First-principles data

* clean Ru(0001) surface, HfCl4 adsorbed on a full inhibitor layer of butylphosphonic acid (bound by BuPO3H2 → PC4H10O3* + ½ H2; 5.7 per nm²), supercell area of 1.57 nm²: r2SCAN+rVV10 (remark: not checked against measurements; the reference layer relaxed to a lower form) non-dissociative adsorption energy (negative if bound) -0.43 eV
* amorphous SiO2 film surface with an areal OH density of 4.1/nm², trimethoxy(propyl)silane adsorbed, supercell area of 1.45 nm²: HSE06-D3(BJ)//r2SCAN+rVV10 (remark: not checked against measurements; one patch of a glass that a learned potential made; the slab has a lower form) non-dissociative adsorption energy (negative if bound) -1.54 eV
* bare W(110), HfCl4 adsorbed on a full inhibitor layer of diethyl sulfide (bound by Et2S → C2H5S* + C2H5*; 2.7 per nm²), 1.48 nm² cell: optB88-vdW//r2SCAN+rVV10 (remark: not checked against measurements) non-dissociative adsorption energy (negative if bound) -0.63 eV
* β-Si3N4(0001) with surface group densities of 6.0 nm⁻² (OH) and 6.0 nm⁻² (NH), (cyclopentadienyl)tris(dimethylamido)hafnium adsorbed, supercell area of 1.50 nm²: optB88-vdW//r2SCAN+rVV10 (remark: not checked against measurements; the slab has a lower form) non-dissociative adsorption energy (negative if bound) -0.89 eV
* amorphous HfO2 film surface with an areal OH density of 6.7/nm², (cyclopentadienyl)tris(dimethylamido)hafnium adsorbed on a full inhibitor layer of ethanethiol (bound by EtSH + OH* → C2H5S* + H2O; 3.3 per nm²), supercell area of 1.19 nm²: optB88-vdW//r2SCAN+rVV10 (remark: not checked against measurements; one patch of a glass that a learned potential made) non-dissociative adsorption energy (negative if bound) -1.14 eV
* amorphous Al2O3 film surface with an areal OH density of 7.2/nm², bis(tert-butylimido)bis(dimethylamido)molybdenum adsorbed on a full inhibitor layer of acetylacetone (enol) (bound by Hacac + OH* → C5H7O2* + H2O; 3.6 per nm²), less one molecule per cell,, supercell area of 1.11 nm²: rev-vdW-DF2//r2SCAN+rVV10 (remark: not checked against measurements; crowded by its periodic images; one patch of a glass that a learned potential made; the slab has a lower form) non-dissociative adsorption energy (negative if bound) -0.92 eV
* pristine TiN(100), TiI4 adsorbed, supercell area of 1.16 nm²: optB88-vdW//r2SCAN+rVV10 (remark: not checked against measurements) non-dissociative adsorption energy (negative if bound) -4.01 eV